DFT results

Calculations on a Ga atom (neighbours O at 1.90, 1.91, 1.95 and 2.04 Å; H at 1.58 Å; nearest metal Ga at 2.81 Å; 1.58 Å from the defect) at interstitial H (charge -1; as H on metal; nearest metals Ga at 1.6 Å, Zn at 2.0 Å, Zn at 2.4 Å, Ga at 3.1 Å and Zn at 3.1 Å) in a-InGaZnO4 (cooling rate 3 K/ps) with r²SCAN (remark: not checked against measurements; a learned potential made the glass; usually not the lowest form at this charge; without the cell's charged background, about 0.2 eV higher per unit of positive charge; with the core hole its sign may differ) yield an initial-state Ga 1s binding energy relative to the average for gallium in the defect-free film of -0.22 eV and a Ga 1s BE shift (initial state only, same atom, defective minus pristine) of -0.28 eV.